DFT (PBEsol) run on tetragonal (P42/nmc) ZrO2:Sr with Sr at a cation-site fraction of 6.25% and compensating V_O at an O-site fraction of 3.12%, stress-free, one quasi-random Zr30Sr2O62 cell (remark: not checked against measurements) finished: mean optical permittivity = 5.44
r²SCAN+rVV10 run on non-crystalline SiCN hydrogenated to 39 at.% H (cell formula Si36N22C28H54), reaction Si-H + H2O → Si-OH + H2 of one molecule with one Si-H bond, at one 1.49 Å bond picked for a low transition state, with the attacked Si bonded to 1 H, 2 N and 1 C, and the leaving H to 1 Si, with the molecule beside it, before it reacts (remark: the glass is a bond-switching model) finished: distance from the attacked Si to the leaving H = 1.49 Å, distance from the attacked Si to the molecule's O = 4.34 Å, distance from the molecule's O to the transferred H = 0.97 Å, distance from the leaving H to the transferred H = 3.92 Å